DFT results

| Formula | Theory | Relative energy (starting structure = 0) [eV] |
|---|---|---|
| Si: silicon with 2 Pt and 2 H added, in charge state −2, structure 05c96a | r2SCAN | -0.27 |
| SiO2: α-quartz with 1 F, 2 Ge and 2 O added, and 2 Si removed, in charge state −1, structure 5f444b | PBEsol | -2.61 |
| HfO2: monoclinic HfO2 with 1 C and 2 N added, and 2 O removed, structure 6177f2 | r2SCAN | -4.87 |
| TiN: the TiN(001) surface with 1 Al and 2 H added, structure ab9d4a | PBEsol | -1.07 |
| GaN: GaN with 1 O and 3 H added, and 1 Ga and 1 N removed, in charge state +1, structure e50819 | PBEsol | 0.10 |